hexagonal Cu<sub>6</sub>Ir<sub>3</sub>Pt (space group P-6m2, No. 187) (P = 2 GPa) was studied in PBE+D3(BJ)-ATM, where its electronic density of states near the Fermi level (within about 0.2 eV) equals 0.947 states/eV per atom.

hexagonal RbAu<sub>5</sub> (space group P6/mmm, No. 191) was studied in SCAN, where its electronic density of states near the Fermi level (within about 0.2 eV) equals 0.214 states/eV per atom.

Within DFT (r2SCAN), rhombohedral NbSiC<sub>2</sub> (space group R3m, No. 160) ([1-100], [11-20] shear strain component = +6.75%) is found to have an electronic density of states near the Fermi level (within about 0.2 eV) of 0.446 states/eV per atom and a Fermi velocity averaged over the Fermi surface of 3.421 10⁵ m/s.

Within DFT (LDA), orthorhombic Sc<sub>3</sub>RuC<sub>4</sub> (space group Immm, No. 71) is found to have an electronic density of states near the Fermi level (within about 0.2 eV) of 0.334 states/eV per atom.

tetragonal V<sub>2</sub>O<sub>5</sub> (vanadium(V) oxide) (space group I4/mmm, No. 139) was studied in DFT (PBE), where its electronic density of states near the Fermi level (within about 0.2 eV) equals 0.283 states/eV per atom.

CaF2-type cobalt disilicide (P = 6 GPa) was studied in DFT (PBEsol), where its electronic density of states near the Fermi level (within about 0.2 eV) equals 0.331 states/eV per atom and its Fermi velocity averaged over the Fermi surface equals 7.620 10⁵ m/s.

HfNi2Si2 (space group I4/mmm) (-1% uniaxial strain along [001]) was studied in RPBE, where its electronic density of states near the Fermi level (within about 0.2 eV) equals 0.523 states/eV per atom, its strain energy E<sub>s</sub> equals 0.513 meV per atom and its uniaxial stress σ (positive in tension) equals -1.754 GPa.

Within RPBE, monoclinic AgCuAl<sub>2</sub> (space group Cm, No. 8) is found to have an electronic density of states near the Fermi level (within about 0.2 eV) of 0.333 states/eV per atom and a Fermi velocity averaged over the Fermi surface of 9.343 10⁵ m/s.

tetragonal BaPbZrNbO<sub>6</sub> (space group P4mm, No. 99) was studied in DFT (PBE), where its electronic density of states near the Fermi level (within about 0.2 eV) equals 0.281 states/eV per atom.

Within DFT (PBEsol), monoclinic Ni<sub>3</sub>Sn<sub>2</sub>Sb<sub>2</sub> (space group C2/m, No. 12) ((001) in-plane biaxial strain of +1%) is found to have an electronic density of states near the Fermi level (within about 0.2 eV) of 0.456 states/eV per atom.

tetragonal AlNbRu<sub>6</sub> (space group P4/mmm, No. 123) ((001) in-plane biaxial strain of +3.6%) was studied in WC, where its electronic density of states near the Fermi level (within about 0.2 eV) equals 1.439 states/eV per atom.

hexagonal AgAl (space group P-6m2, No. 187) was studied in TPSS, where its electronic density of states near the Fermi level (within about 0.2 eV) equals 0.237 states/eV per atom and its Fermi velocity averaged over the Fermi surface equals 10.12 10⁵ m/s.